DFT results

When triclinic copper cadmium palladium oxide Cu32Cd15PdO64 (space group P1) is calculated with r²SCAN+U, the volume is 10.6 Å³ per atom.

When CuIn5Se4S4 (space group P-42m) is calculated with r2SCAN, the volume is 26.4 Å³ per atom.

When rhombohedral yttrium bismuth zirconium oxide YBi15Zr16O56 (space group R-3m) is calculated with r2SCAN, the volume is 14.2 Å³ per atom.

We ran r²SCAN+rVV10 on monoclinic yttrium silver tungsten oxide YAgW2O8 (space group C2/m) and found that its volume is 12.5 Å³ per atom.

When monoclinic WTeO6 (space group P21/c) is calculated with r²SCAN+rVV10, the volume is 12.1 Å³ per atom.

When hexagonal lutetium zinc nitride LuZn3N3 (space group P63/mmc) is calculated with r2SCAN, the volume is 12.0 Å³ per atom.

When orthorhombic RbMgPO4 (space group Pnma) is calculated with r2SCAN, the volume is 16.5 Å³ per atom.

When monoclinic Fe-Ni compound Fe3Ni8 (space group C2/m) is calculated with r2SCAN, the volume is 10.9 Å³ per atom.